Calculated properties

| Formula | Symmetry | System | measured | Theory | Remark | Calculated smallest direct gap [eV] |
|---|---|---|---|---|---|---|
| Ca₃Al₃Sn₂SbO₁₄ | P321 | - | - | DFT-PBEsol | - | 2.595 |
| Pb₇SSe₅Te | R3m | -1.5% [0001] uniaxial strain | - | DFT-PBEsol | doubtful: the gap is so narrow that the bands may be crossed or inverted | 0.234 |
| scheelite-type LiLuF₄ | - | starting from the I41/a structure | band gap 10.4 eV (scheelite, single crystal) | HSE06@PBE | - | 10.29 |
| Ba₃In₂O₆ | I4/mmm | - | - | SCAN | - | 1.878 |
| LaZrNbO₆ | P-31c | in the unit cell of LaTiNbO₆ | - | TM | - | 3.939 |
| AlSe | - | two-dimensional (2D) nanosheet, +2% equibiaxial in-plane strain | - | GLLB-SC | - | 4.003 |
| FeGa₃ | P4₂/mnm | shear strain of +4.5% between the [100] and [001] directions | - | DFT-HSE06 | - | 1.412 |
| Li₂TeCl₆ | P-31m | +3% [1-100] uniaxial strain | - | DSH | - | 4.479 |